With rev-vdW-DF2 with spin-orbit coupling, we obtain for an AbA CaC AbA BcB AbA BcB-stacked 6-layer WSe2 (sites lettered from the bottom, anions in capitals) (remark: not checked against measurements) a layer 6 character of the valence-band maximum (bottom layer = 1) of 5 %, a CB edge position (0.56 of the way from the zone centre to K) vs. top vacuum level of -4.189 eV, a CBM weight on layer 1 from the bottom of 12 %, a CBM weight on layer 2 from the bottom of 35 %, a CBM weight on layer 3 from the bottom of 28 % and a CBM weight on layer 4 from the bottom of 14 %.